Task: estimate the PBEsol result for Zr₈Co₆PdPt [P2/m, #10] (remark: doubtful).
Answer: atomic volume 16 A^3/atom

Task: estimate the MACE-MPA-0 (machine-learned potential) result for LaNiAl [P-62m].
Answer: ΔEf -0.5 eV per atom

Q: What does r²SCAN give for Rb₂AgCuTe₂ [P-6m2, #187]?
A: The elastic stiffness c13 is 11.28 GPa, the elastic stiffness c33 is 32.97 GPa, the elastic stiffness c44 is 13.12 GPa, the Poisson's ratio (Voigt–Reuss–Hill average) is 0.256, the aggregate compressional wave velocity VP is 3.164 km s⁻¹ and the polycrystalline shear wave velocity is 1.812 km s⁻¹.

Q: What does r²SCAN give for Ca₂HfMoO₆ [Fm-3m, #225] (remark: doubtful: a missing or small moment may come from starting with too little spin, or none)?
A: The average DOS within approximately ±0.2 eV of the Fermi level is 0.435 states/eV per atom.

Task: estimate the HSE06 result for SnS [P21/m] (on the lattice of SnSe).
Answer: calculated band-gap energy 1.5 eV
Experiment gives unstrained SnS (herzenbergite, Pnma) a band gap of 1.1 eV (indirect).

Task: estimate the PET-OMat-S (machine-learned potential) result for NbIrCoAl [P4₂/mmc, #131].
Answer: compression modulus 191 GPa

Q: What does HSE06 give for LaAgSb [P6₃/mmc, #194]?
A: The ΔEf is -1.0 eV per atom.

Task: estimate the r²SCAN result for B19 WIr [Pmma] (-1.2% uniaxial strain along [001]).
Answer: average DOS within approximately ±0.2 eV of the Fermi level 0.569 states/eV per atom, mean magnitude of the group velocity on the Fermi surface 5.823 10⁵ m/s, E_strained − E_unstrained 3.603 meV/atom and uniaxial stress (+ tensile, − compressive) -6.631 GPa

Task: estimate the HSE06 result for Ca₃In₂As₄ [C2/m, #12].
Answer: calculated band-gap energy 0.9 eV

Q: What does PBEsol give for LaYPt₄Ni₆ [Immm, #71] (treated as non-magnetic)?
A: The calculated band-gap energy is 0.0 eV.

Q: What does HSE06 give for ScZrFeGe₂ [C2/m, #12]?
A: The average DOS within approximately ±0.2 eV of the Fermi level is 0.441 states/eV per atom.

Task: estimate the SOGGA result for BaNiGe₂ [Cmcm, #63] (with the lattice vectors of CaNiGe₂).
Answer: average DOS within approximately ±0.2 eV of the Fermi level 0.597 states/eV per atom

Task: estimate the MS-PBEl result for Au4AgGa [Cmmm].
Answer: ΔEf -0.1 eV per atom

Q: What does PBEsol give for YLuTa₂N₄O₂ [Fmm2, #42] (with the lattice vectors of LaLuTa₂N₄O₂)?
A: The calculated band-gap energy is 0.9 eV.

Task: estimate the r²SCAN+rVV10 result for ZrMo3S2Te6 [P3m1] (on the lattice of TiMo3S2Te6).
Answer: average nearest-neighbor distance 2.670 Å and average Zr-site bond length (6 nearest neighbors) 2.871 Å

Task: estimate the HSE06 result for zinc-blende CdS [F-43m, #216].
Answer: calculated band-gap energy 2.1 eV
In experiments on it, the band gap is 2.42 eV (sphalerite, 298 K).